DFT results

r2SCAN+D3(BJ) predicts that Se [C2/c] has a shortest Se nearest-neighbour distance of 2.337 Å and a largest Se–ligand distance in the first coordination shell of 2.367 Å.

r2SCAN meta-GGA predicts that BaSnCuSe3 [P2_1/m, #11] has a shortest Se nearest-neighbour distance of 2.424 Å and a largest Se–ligand distance in the first coordination shell of 2.900 Å.

r2SCAN meta-GGA gives LuNbSe4 [C2/c, #15] a shortest Se nearest-neighbour distance of 2.440 Å and a largest Se–ligand distance in the first coordination shell of 2.972 Å.

rVV10 predicts that TaMnSe5 [P2_1/m, #11] (remark: not the ground state) has a shortest Se nearest-neighbour distance of 2.491 Å and a largest Se–ligand distance in the first coordination shell of 2.814 Å.

r2SCAN meta-GGA gives MgZnSSe [P2/m, #10] a shortest Se nearest-neighbour distance of 2.653 Å and a largest Se–ligand distance in the first coordination shell of 2.692 Å.

r2SCAN meta-GGA predicts that AuAsSe [P2_1/m, #11] (at 3 GPa) (remark: doubtful) has a shortest Se nearest-neighbour distance of 2.646 Å and a largest Se–ligand distance in the first coordination shell of 2.998 Å.

r2SCAN meta-GGA predicts that ordered Pd4Te0.5Se0.5 [C2, #5] has a shortest Se nearest-neighbour distance of 2.404 Å and a largest Se–ligand distance in the first coordination shell of 2.668 Å.

r2SCAN+rVV10 gives ordered Sn0.5Ge0.5Se [Pm, #6] a shortest Se nearest-neighbour distance of 2.542 Å and a largest Se–ligand distance in the first coordination shell of 2.786 Å.

HSE06 hybrid DFT gives Y4Ag4Se3STe4 [Pm, #6] a shortest Se nearest-neighbour distance of 2.762 Å and a largest Se–ligand distance in the first coordination shell of 3.397 Å.

HSE06 hybrid DFT gives LaSc3As4Se4 [Pm] a shortest Se nearest-neighbour distance of 2.762 Å and a largest Se–ligand distance in the first coordination shell of 3.295 Å.

HSE06+D3 predicts that TiSeS4 [P2/m] has a shortest Se nearest-neighbour distance of 2.448 Å and a largest Se–ligand distance in the first coordination shell of 2.457 Å.

rVV10 predicts that Pd2TeSeO6 [Cm] has a shortest Se nearest-neighbour distance of 1.739 Å and a largest Se–ligand distance in the first coordination shell of 1.877 Å.

HSE06+D3 predicts that C2HgN2Se2 [P2_1/c, #14] has a shortest Se nearest-neighbour distance of 1.821 Å and a largest Se–ligand distance in the first coordination shell of 1.821 Å.

r2SCAN meta-GGA gives La8Pd2Se2S3O [C2/m, #12] a shortest Se nearest-neighbour distance of 3.001 Å and a largest Se–ligand distance in the first coordination shell of 3.183 Å.

HSE06+D3 gives WMo2S2Se4 [Cm, #8] a shortest Se nearest-neighbour distance of 2.499 Å and a largest Se–ligand distance in the first coordination shell of 2.520 Å.